bare Cu(111), recoil ejection of Cu from the surface, kick along the outward normal to the Cu atom, which has 9 Cu-Cu bonds to the surface and is outermost, 0.66 nm² cell at 0 K, one trajectory after a recoil of 5.187 eV / r2SCAN molecular dynamics (remark: may be off, as the trajectory didn't conserve energy well) / vertical rise Δz of Cu at 132.1 fs 3.58 Å / vertical rise Δz of Cu at 167.97 fs 4.07 Å